* anti-rutile Ti₂N, O_N, 1/8 substitution: MACE-MPA-0 (machine-learned potential) substitution energy -1.59 eV
* WBaO₄ [C2/c], vanadium replacing W, 1/4 substitution: LDA (remark: doubtful: it includes the strain energy of another functional's geometry) substitution energy 1.82 eV